Simulation summary

r2SCAN meta-GGA predicts that a neutral Te vacancy (site 2 of 5) in Cd2Zn4SeTe5 (space group P3m1) (36-atom cell) has an average nearest-neighbor outward relaxation at the defect site of -0.053 Å and a largest host-atom relaxation distance of 1.054 Å. HSE06 hybrid DFT predicts that a neutral missing Pt atom in Cu6Pt (space group I4/mmm) (35-atom cell, Pt-rich growth conditions) (remark: doubtful: it includes the strain energy of another functional's geometry) has a formation energy E_f of 1.54 eV. r2SCAN meta-GGA gives HgDy (110) (space group Pm-3m) (thickness t = 7.8 Å) (remark: doubtful: the cells may be in different spin or electronic states, so their differences needn't come from the stated change) a DOS within ~0.2 eV of E_F of 1.850 states/eV per atom, a spin polarization near the Fermi level of -56.94 % and a maximum local spin moment of 4.660 μB. r2SCAN meta-GGA predicts that a neutral missing Si atom in Sc4Si3 (space group I-43d) (28-atom cell, Si-rich growth conditions) has a formation energy E_f of 2.63 eV. HSE06 hybrid DFT predicts that neutral antisite Mg on the As sublattice (6-fold site) in Ru6MgAs4 (space group P-6m2) (cell size N_atoms = 33) has a DOS within ~0.4 eV of E_F of 0.457 states/eV per atom. PET-OMat-S (machine-learned potential) gives Cd4STe3 (space group Pmn21) a polycrystalline shear modulus in the Voigt-Reuss-Hill approximation of 13.70 GPa, an E_VRH of 36.66 GPa and a ν (Hill average) of 0.338. DFT (PBEsol) gives In4Sc4LuY3O2 (space group Amm2) (remark: doubtful: it relaxed to a cell whose proportions differ from the given one's by over 8%) an E_form of -1.26 eV atom⁻¹. HSE06 hybrid DFT gives Ta2MoN3 (space group P-6m2) (remark: doubtful: it includes the strain energy of another functional's geometry) an E_form of -0.90 eV atom⁻¹. DFT (PBEsol) gives Ta4HfSi3 (space group I4/mcm) a DOS within ~0.4 eV of E_F of 0.580 states/eV per atom. r2SCAN+D3(BJ)-ATM+SOC predicts that Y8Te (space group P-62m) has a DOS within ~0.4 eV of E_F of 1.128 states/eV per atom. r2SCAN meta-GGA gives HgZrS2 (100) (space group C2/c) (thickness t = 6.2 Å) an electron affinity of 4.35 eV. HSE06 hybrid DFT predicts that Sb at the Ir position (site 1 of 2) in Ir2Si (space group Pnma) (1-in-16 replacement) has a substitution energy of 2.63 eV. DFT-LDA gives Ga at the Sn position (site 2 of 4) in Sn4Si3Ge5 (space group Cm) (x_Ga = 6.25%) a DOS within ~0.4 eV of E_F of 0.100 states/eV per atom. DFT-LDA predicts that AuMoTi2 (space group Fm-3m) (remark: doubtful: it includes the strain energy of another functional's geometry) has an E_form of -0.31 eV atom⁻¹. HSE06 hybrid DFT gives Ir4FeRu4 (space group I4/mmm) (remark: doubtful: it includes the strain energy of another functional's geometry) an E_form of 0.00 eV atom⁻¹. HSE06 hybrid DFT predicts that Ga3ZnAg4Ca2 (space group P-4m2) has a DOS within ~0.4 eV of E_F of 0.387 states/eV per atom.